First-principles data

Ti₂Ga (P6₃/mmc) | r2SCAN | resistivity ρ at 300 K 62.0 uOhm cm
α-Ti (P63/mmc) | PBEsol | resistivity ρ at 300 K 52.1 uOhm cm; vs experimental value: resistivity = 42 μΩ cm (α, hcp, 293 K)
rock-salt HfC (Fm3̄m), [001]–[110] shear strain: +1.5% | PBEsol | resistivity ρ at 300 K 13.4 uOhm cm; vs experimental value: unstrained HfC (Fm-3m): resistivity = 40 μΩ cm (ceramic)
Pd (Fm3̄m) | PBEsol | resistivity ρ at 300 K 8.3 uOhm cm; vs experimental value: resistivity = 10.8 μΩ cm (bulk value)